orthorhombic Sr$_2$Mg$_2$HfScPt$_4$ in C222 was studied in r²SCAN, where its DOS near E$_F$ (about ±0.2 eV) equals 0.461 states/eV per atom.